crystal	space group	case	functional	EA [eV]
trigonal La2GeI2	P-3m1	2D form, 1 layer thick	HSE06+D3(BJ)	4.4